With ωB97M-V/SMD//B3LYP-D4, we obtain for the Sn–O bond-breaking reaction with two HF in aqueous etching of SnO2, modeled by the Sn(OH)3-OSn(OH)3 cluster (reactants plus 3 explicit H2O, preformed etchant complex conc. 1 M, incoming group attaches to the metal first) (remark: this method missed its lab check; includes the metal's uptake of water; the metal may hold too few waters; forms with a further bridge, which can be much lower, were left out) a Gibbs energy of the second transition state relative to the separated reactants (Sn-F forms and H transfer, 25 °C) of -102.9 kJ/mol.